Crystal; Space group; Case; Method; Remark; Result
MoVS₄; -; substitutional chlorine impurity at the sulfur site (Cl_{S}) (next to 2 Mo and 1 V) in a sheet, substitution level 1/24; HSE06; -; density of states N(E) averaged over approximately EF ± 0.4 eV 0.239 states/eV per atom
ordered Cd₀.₈₇₅Zn₀.₁₂₅Se₀.₆₂₅Te₀.₃₇₅; No. 6; neutral antisite zinc on the tellurium sublattice (Zn_{Te}) (site 3 of 3), supercell size: 32 atoms; PBEsol; -; calculated occupied-unoccupied gap 0.145 eV
Ti3Pd5; P4/mmm; Be substituting for Pd (next to 2 Pd and 8 Ti), 5% Be; PBEsol; -; density of states N(E) averaged over approximately EF ± 0.4 eV 0.738 states/eV per atom
TlHClBr; No. 8; -; vdW-DF3-opt2; -; "calculated largest gap near EF 3.279 eV; calculated occupied-unoccupied gap 3.279 eV"
TiCoNiCu; -; (110)-oriented film, roughly 8 Å in thickness, outermost Cu sites occupied by Al; r2SCAN; doubtful: the cells may be in different spin or electronic states, so their differences needn't come from the stated change; electron work function 4.62 eV
Ta₅V₄Mo; No. 8; -; vdW-DF-cx; doubtful: it includes the strain energy of another functional's geometry; ΔEf -0.01 eV atom⁻¹
Fe₂P₂O₇; -; (010)-oriented film, roughly 12 Å in thickness, outermost Fe sites occupied by Sn; HSE06; -; largest atomic spin magnetic moment 3.614 μB
stannite Ag₂ZnSnS₄; -; -; MACE-MPA-0+D3(BJ) (machine-learned potential); -; "second-order elastic constant C44 20.33 GPa; Poisson's ratio νH in the Hill approximation 0.392; longitudinal sound velocity vl (polycrystalline) 4.048 km s⁻¹; vt (polycrystal) 1.708 km s⁻¹; Debye temperature (elastic) 203.4 K"
MgAu2ZnAl; P3m1; (11-20) surface, 6.7 Å film; PBEsol; doubtful; density of states N(E) averaged over approximately EF ± 0.2 eV 0.284 states/eV per atom
Rh3PtAl4; P4/mmm; (110) surface, 10.4 Å film; PBEsol; -; electron work function 4.85 eV
Nb₃Mo₂CrC₅N; No. 8; -; PET-OMat-S (machine-learned potential); not the ground state; bulk modulus K 264 GPa
In4Sn5; C2/m; -; r2SCAN; -; V/N 27.0 Å3/atom
Ba₂Ag₂Sn; No. 15; -; PBEsol; without LO-TO splitting; highest phonon wavenumber at q = 0 (without LO–TO splitting) 123 cm⁻¹
Sr₂BiF₂; No. 139; (101) face, slab thickness = 3.9 Å; r²SCAN+SOC; -; electron work function 2.74 eV
ordered K₀.₅Na₀.₅AlSi; No. 99; neutral sodium vacancy defect (Vac_{Na}), supercell size: 48 atoms; r2SCAN; -; largest displacement magnitude among host-lattice atoms 0.114 Å
BaAg₂SnS₃Se; No. 1; -; MACE-MPA-0 (machine-learned potential); -; V/N 26.7 Å3/atom